Q: What does Stillinger-Weber (force field) give for Zn2STe [R3m] (+1.8% shear strain between [0001] and [1-100])?
A: The softest optical mode frequency at q = 0 (negative if unstable) is 48.17 1/cm.

Task: estimate the DFT-r2SCAN result for ScGaN₂ [#166] (-1% [0001] uniaxial strain).
Answer: strain averaged over the two transverse directions 0.178 %

Task: estimate the DFT-PBEsol result for Rh₂CdCu₃ [#65].
Answer: cell volume per atom 13.3 A^3/atom

Task: estimate the r2SCAN+rVV10 result for Ti₂Cd [#139].
Answer: enthalpy of formation -0.10 eV atom⁻¹

Q: What does DFT-PBEsol give for In₆P₅As [#21] (remark: without LO-TO splitting)?
A: The highest Γ-point phonon frequency is 328 1/cm.

Task: estimate the MS-PBEl result for Ga₂Al₄PNAs₄ [#8].
Answer: effective mass of electrons 0.13 m_0

Task: estimate the rVV10 result for VReS₃Te [#156] (cell parameters taken from MoReS₃Te) (remark: without LO-TO splitting).
Answer: highest Γ-point phonon frequency 400 1/cm

Q: What does r2SCAN+rVV10 give for Ni₇Cu [#225] (cell parameters taken from Pd₇Cu)?
A: The magnetic moment is 0.68 μB/atom.

Task: estimate the DFT-HSE06 result for Cd₃S₂Se [#71].
Answer: softest optical mode frequency at q = 0 (negative if unstable) 57.71 1/cm

Q: What does DFT-HSE06 give for HgSiF₆ [#148]?
A: The enthalpy of formation is -2.64 eV atom⁻¹.

Q: What does DFT (LDA) give for TaInSeCl₄ [#5]?
A: The cell volume per atom is 24.5 A^3/atom.

Q: What does DFT-r2SCAN give for Cd₂STe [#31] (under an applied pressure of 2 GPa)?
A: The calculated Eg is 0.90 eV.

Task: estimate the DFT-r2SCAN result for cubic perovskite BaOsO₃ (under an applied pressure of 12 GPa) (remark: without LO-TO splitting).
Answer: highest Γ-point phonon frequency 648 1/cm

Task: estimate the AFQMC result for PbGeS2 [Amm2].
Answer: cohesive energy 3.690 eV atom⁻¹

Task: estimate the SevenNet-0+D3(BJ) (machine-learned potential) result for KRbHgTe [#216].
Answer: Hill shear modulus 5.75 GPa, Young's modulus (Voigt–Reuss–Hill average) 15.64 GPa, elastic constant C11 21.63 GPa, elastic constant C12 16.99 GPa, elastic constant C44 10.40 GPa and Poisson's ratio (Voigt–Reuss–Hill average) 0.359

Q: What does DFT-PBEsol give for NiPtB₂ [#119] (under an applied pressure of 4.5 GPa)?
A: The cell volume per atom is 12.0 A^3/atom.

Task: estimate the r2SCAN+D3(BJ) result for Ga2Te5 [C2/m].
Answer: mh* (harmonic average over directions) 0.295 m_0

Q: What does PBE0 give for Al2SiTe [I-42d] (+2.25% shear strain between [001] and [100])?
A: The calculated direct gap Eg,dir is 2.194 eV, the strain energy is 1.722 meV/atom and the shear stress σs is 0.932 GPa.

Q: What does DFT-r2SCAN give for Ta3N5 [Cmcm]?
A: The ⟨ε∞⟩ is 9.419 and the directionally averaged long-wavelength refractive index is 3.069.

Q: What does AM05 give for PdPtSi₂ [#26]?
A: The cell volume per atom is 14.6 A^3/atom.

Task: estimate the HSE06+D3 result for TeS2 [R-3m] (-3% biaxial strain in the (0001) plane, other dimensions held).
Answer: softest optical mode frequency at q = 0 (negative if unstable) -30.79 1/cm

Q: What does MACE-MPA-0 (machine-learned potential) give for BaAu₂P₄ [#139]?
A: The compression modulus is 73 GPa.

Q: What does WC give for TiZrGe₂As₂ [#99]?
A: The density of states within about 0.2 eV of the Fermi energy is 0.373 states/eV per atom.

Task: estimate the DFT-PBEsol result for InAl4PAs4 [R3m].
Answer: mh* (harmonic average over directions) 0.240 m_0, Hill shear modulus 37.21 GPa, Young's modulus (Voigt–Reuss–Hill average) 95.00 GPa, elastic constant C11 127.4 GPa and elastic constant C12 45.82 GPa

Task: estimate the DFT-HSE06 result for In₂SbAlP₃As [#6].
Answer: calculated Eg 0.00 eV

Task: estimate the WC result for Mg₂Cd₂STe₃ [#8] (under an applied pressure of 1 GPa).
Answer: cell volume per atom 30.2 A^3/atom

Q: What does SevenNet-l3i5 (machine-learned potential) give for MgLa₂ [#63] ((001) in-plane biaxial strain of -0.5%) (remark: without LO-TO splitting)?
A: The highest Γ-point phonon frequency is 177 1/cm.

Task: estimate the mTASK result for ScAl3N4 [Amm2] (at 2 GPa).
Answer: calculated Eg 4.21 eV

Task: estimate the DFT-r2SCAN result for Li₅AgH₄At₂ [#21] (remark: without LO-TO splitting).
Answer: highest Γ-point phonon frequency 901 1/cm

Q: What does DFT-r2SCAN give for Co₂ZrGe₂ [#139] (remark: without LO-TO splitting)?
A: The highest Γ-point phonon frequency is 332 1/cm.

Q: What does HISS give for ZrSi₂CGe₂ [#44] ((100) in-plane biaxial strain of -3%) (remark: doubtful)?
A: The strain energy is 24.17 meV/atom.

Q: What does DFT-r2SCAN give for Cd₃SnS₂Se₂ [#65]?
A: The softest optical mode frequency at q = 0 (negative if unstable) is 30.51 1/cm.